Calculated properties

PbS (space group Cmcm) / r²SCAN+rVV10 / ρ_calc: 7.70 g/cm^3 / ΔE vs. competing phases: 19 meV atom⁻¹ / atomisation energy per atom: 3.74 eV per atom [measured: PbS (Fm-3m): density 7.597 g/cm³, cohesive energy 574.2 kJ/mol (standard enthalpy of atomisation at 298 K)]
Sc4SiTe3 (space group P2/c) / r²SCAN / ρ_calc: 5.02 g/cm^3 / ΔE vs. competing phases: 5 meV atom⁻¹ / atomisation energy per atom: 4.69 eV per atom / total density of states (TDOS) at EF: 0.46 per eV per atom